Simulation summary

| Compound | Symmetry | Case | Theory | Mean density of states in a window of roughly ±0.2 eV centred on EF [states/eV per atom] |
|---|---|---|---|---|
| orthorhombic Ti2ZnAl3 | Cmmm | (100) slab, 3.8-Å-thick slab | LDA | 1.314 |